Crystal & System & Theory & Remark & Result \\
\hline
m-Hf0.5Zr0.5O2 (010) slab in vacuum (P21/c, 6 cation layers) & alternating Hf and Zr planes, 2 HCl adsorbed per 27 Å² cell on each surface & LDA on r²SCAN+rVV10 geometries & not checked against measurements; sensitive to the arrangement of H & magnitude of the difference between its faces' vacuum levels 0.02 eV \\
sublimation of 1/2 Al2Br6(s) to AlBr3(g) & P21/c phase, molecular solid, 2 formula units in each primitive cell & rev-vdW-DF2 & this method missed its lab check on differences between like compounds & change in zero-point energy on sublimation -1.7 kJ/mol \\
dissociative ionization of gaseous GeF3(NH2) by electron impact to give GeF3 + NH2⁺ + 2 e⁻ & - & r²SCAN-D4//ωB97X-D3(BJ) & not checked against measurements & thermochemical threshold energy at 0 K 14.68 eV \\
amorphous In2O3 & In atom (bonded to 6 O; 3.55 Å from the defect) at an O vacancy holding one H (charge -1; as H on metal; the missing O was bonded to 3 In; nearest metals In at 1.8 Å, In at 1.9 Å, In at 2.2 Å, In at 3.5 Å and In at 3.5 Å) & LAK on r²SCAN geometries & such values missed their lab check, which had only other elements; a learned potential made the glass; it may ionize in a larger cell; metals trap two of the electrons, and in HSE06 such forms are almost never as stable as charge +1 & quadrupole coupling C_Q of ¹¹⁵In 200 MHz \\